Calculated properties

SiI2N(C(CH3)(NCH3))(CH3)* → Me-amd* + SiI2* on the Co/Si-terminated CoSi(100) surface, Me-amd: N,N'-dimethylacetamidinate; RPBE//rev-vdW-DF2 (remark: not checked against measurements); ΔEr (each adsorbed species calculated separately) -1.17 eV